Simulation summary

wurtzite AlN alloyed with In and Gd at 12.5% and 12.5% of the cation sites, respectively (stress-free, one quasi-random Al36In6Gd6N48 cell) was studied in DFT (r2SCAN) (remark: not checked against measurements), where its unit-cell parameter a equals 3.252 Å and its lattice constant c equals 5.175 Å. Within detailed balance with unit sticking on optB88-vdW//rev-vdW-DF2, RuOF3/Ru(0001) (remark: the same calculation in rev-vdW-DF2 missed its lab check on binding energies) is found to have a log10 of the desorption rate constant in s⁻¹ at 200 °C of -29.2, a log10 of the desorption rate constant in s⁻¹ at 300 °C of -20.9 and a log10 of the desorption rate constant in s⁻¹ at 400 °C of -15.0.